r2SCAN gives the Ti-Mo compound Ti4Mo3 (C2/m, no. 12) a DOS near E_F (about ±0.2 eV) of 1.224 states/eV per atom.
LDA gives the (010) surface of Sc6SiSe5 (C2/m) (11.5 Å film) (remark: doubtful: it includes the strain energy of another functional's geometry) a surface energy of 1.1 J m⁻².
PBEsol gives a neutral H(i) center in K2Mn3S4 (potassium manganese sulfide) (P2/c, no. 13) (36-atom cell, from the pure elements) (remark: not the ground state) an E_form of 0.1 eV.
HSE03 predicts that a neutral Te vacancy (site 2 of 8) in WTiMo2Te8 (P1) (24-atom cell) has a DOS near E_F (about ±0.4 eV) of 0.144 states/eV per atom.
HSE06 gives the (001) face of TaTi4C5 (tantalum titanium carbide) (I4/m, no. 87) (8.7 Å film) a calculated band gap E_g of 0.0 eV.
rev-vdW-DF2 predicts that a neutral Hf vacancy in HfSn2S6 (P-3m1) (36-atom cell) (remark: doubtful: the moment doesn't fit the electron count, so bands are partly filled on this k-mesh) has a net μ_spin per cell of 0.667 μB and a highest spin moment of any atom of 0.074 μB.
r2SCAN+D3(BJ) predicts that a two-dimensional (2D) nanosheet of orthorhombic SiAs2 (2 layers) has a cleaving energy of 0.4 J m⁻².
MACE-MPA-0+D3(BJ) (machine-learned potential) predicts that a neutral Vac(Se) center (site 2 of 2) in Hf5S8Se2 (P3m1, no. 156) (45-atom cell, from the pure elements) has an E_form of 3.0 eV.
r2SCAN gives a neutral In vacancy in Pt5InGe (P4/mmm) (28-atom cell) a DOS near E_F (about ±0.4 eV) of 0.628 states/eV per atom.
LDA predicts that a film, in (001) orientation, of Ti-Ta-Sn compound TiTaSn (about 7 Å thick, with Pb for the outermost Sn) has a DOS near E_F (about ±0.2 eV) of 0.730 states/eV per atom.
HSE06 gives the (110) surface of Co4Pt3Pd2Ni (P4/mmm) (5.6 Å film) a work function of 4.7 eV.
HSE12+SOC predicts that a two-dimensional (2D) nanosheet of Pt2SSe2Te (P21, no. 4) (4 layers) has a calculated smallest valence-to-conduction band gap at the same k-point of 1.274 eV.
HSE06 gives Hg3Zn2Te5 (C2) a calculated band gap E_g of 0.7 eV.
HSE06 gives a neutral Vac(Si) center (site 2 of 3) in Ca2Pt3NiSi4 (calcium platinum nickel silicide) (P-4m2, no. 115) (30-atom cell, from the pure elements) (remark: doubtful: it includes the strain energy of another functional's geometry) an E_form of 1.4 eV.
r2SCAN predicts that the (11-20) face of TiWN2 (titanium tungsten nitride) (P3m1, no. 156) (6.1 Å film) has a work function of 3.6 eV.
r2SCAN+D3(BJ) gives the (100) face of Ag2GeS2Se (Cmc21, no. 36) (5.9 Å film) a surface energy of 0.4 J m⁻².